Computed values

* dissociation of SiHCl$_3$* into SiCl$_3$* and H* on the Si-terminated TaSi$_2$(10$\bar{1}$2) surface precovered with 11.8 Si atoms/nm², surface cell area 1.53 nm²: r²SCAN+rVV10//rev-vdW-DF2 (remark: the same calculation in rev-vdW-DF2 missed its lab check on clean surfaces' barriers) activation barrier from the adsorbed reactant 0.74 eV, energy of the transition state relative to the gas-phase reactant 0.25 eV
* a-HfO$_2$/a-In$_3$GaZn$_2$O$_8$ stack, O atom (bonded to 1 H at 0.98 Å, 1 Zn at 1.99 Å and 1 Hf at 2.12 Å; bonded to the added H; 0.1 Å into the amorphous HfO2 from the interface) at an O vacancy with added 2 H (charge +4; at the interface) in a stack: HSE06 (remark: one small model of the interface; includes a wider rearrangement of the stack; the passivant doesn't stay bonded at the defect) intrinsic-atomic-orbital (IAO) charge of O (ground state) -0.94 e
* near-interface Si dangling bond (three N neighbours) with an extra F, Si$_3$N$_4$ on polar-face Al$_{0.25}$Ga$_{0.75}$N, 1.0 Å into amorphous Si$_3$N$_4$ from interface 2 (N face, (000$\bar{1}$), of Al$_{0.25}$Ga$_{0.75}$N): HISS (remark: one site in one model; a metastable level in HSE06; a lower structure may be missing; the carrier is trapped on other atoms nearby; the same calculation in HSE06 missed its lab check) transition level above valence band of Al0.25Ga0.75N (+1/0) 1.12 eV
* one chlorine atom introduced into the amorphous TaC structure, in one cell, at the highest saddle of the easiest endless path, with nearby atoms Ta 2.36, Ta 2.39, Ta 2.44, C 2.50, C 2.50, Ta 2.86, Ta 2.97 Å away, without zero-point energy: RPBE on rescaled r²SCAN geometries (remark: not checked against measurements; an unconverged hop may be higher; for H in metallic glasses such barriers are mostly above the measured ones; a learned potential made the glass) activation energy of permeation (per atom, from Cl2 gas) 4.42 eV
* gaseous GeHMe3, name: trimethylgermane: binary-encounter-Bethe (BEB) theory on Hartree-Fock orbitals with an ωB97M-V threshold (remark: this method missed its lab check) peak total electron-impact ionization cross section 12.9 Å²
* amorphous In-Zn oxide (In:Zn = 1:5), O atom (of a hydroxyl; neighbours Zn at 2.04 Å (which has 4 O), Zn at 2.06 Å (4 O), In at 2.47 Å (6 O); H at 0.989 Å; 0.99 Å from the defect) at interstitial H (charge +1; as a hydroxyl; nearest metals Zn at 2.4 Å, Zn at 2.4 Å, Zn at 2.5 Å, In at 2.7 Å and Zn at 2.7 Å): r2SCAN (remark: not checked against measurements; a learned potential made the glass; without the cell's charged background, about 0.2 eV higher per unit of positive charge; with the core hole its sign may differ) initial-state O 1s binding-energy shift (relative to its element's mean in the defect-free film) 0.54 eV, initial-state O 1s binding-energy shift (relative to the same atom without the defect) 1.18 eV
* OH-terminated bixbyite In$_2$O$_3$(111) with a bridging OH density of 3.4 nm⁻², Ga atom (in C2H6GaO; bonded to O and C, and to 2 O of the surface) of the adsorbed product of the step O-GaEt2* + H2O → O-GaEt(OH)* + C2H6 (earlier: GaEt3 binds at O-H and loses Et as C2H6), adsorbate coverage of 0.56 per nm²: r²SCAN+rVV10 (remark: the product may have lower forms) bond length Ga-O 1.86 Å, bond length Ga-C 1.95 Å, shortest bond length Ga-O (to the surface) 1.87 Å, longest bond length Ga-O (to the surface) 1.93 Å, height above the adsorbate-free surface's top heavy atom 1.4 Å
* In on S's site in free-standing monolayer 1T-HfS2: HSE06 (remark: such values missed their lab check) transition level above valence band (+2/+1) 1.26 eV, transition level below conduction band (+2/+1) 0.92 eV, transition level relative to the vacuum level (+2/+1) -5.79 eV
* reaction Al(CH3CH(CH2)CH3)2F* → Al(CH3CH(CH2)CH3)F* + CH3CH(CH2)CH3* on Al-terminated D023-ZrAl3(110): rev-vdW-DF2 (remark: this method puts whole depositions too far uphill) reaction energy (each species adsorbed separately) -0.15 eV
* Ga1 P1, silicon-vacancy pair (Si$_{Ga}$–V$_{P}$), charge -1, spin 1/2, about C1 symmetry, nucleus: Si with 3 P at 2.32 to 2.36 Å, part of the defect, 3.49 Å from the atom with the most spin: r²SCAN on HSE06 geometries (remark: a lower, rearranged state exists; the isotropic part lacks core polarization) isotropic ²⁹Si hyperfine coupling a -121 MHz, axial ²⁹Si hyperfine coupling b (A∥ = a + 2b) -5.22 MHz
* O2 Zr1 (Pca2$_1$), polar orthorhombic, shortest axis b and longest a, shear system (110)[001], other five stress components relaxed: r2SCAN strain energy (at 1.4% shear strain) 0.6 meV/atom, strain energy (at 3.5% shear strain) 3.7 meV/atom, strain energy (at 5.2% shear strain) 8.2 meV/atom, strain energy (at 6.1% shear strain) 11.0 meV/atom, strain energy (at 7% shear strain) 14.1 meV/atom, strain energy (at 7.9% shear strain) 17.6 meV/atom
* the fifth intermediate in the aqueous cleavage of the Si-N bond of Si(NHSiH3)(NH2)2-NHSiH3 (a cluster model of silicon nitride) by HF2⁻ with NH4⁺, 3 further explicit waters, etchant at 1 mol/L, its parts already together, associative path; at this point: adduct: B3LYP-D4/C-PCM Si-N distance (bond to the leaving group) 1.991 Å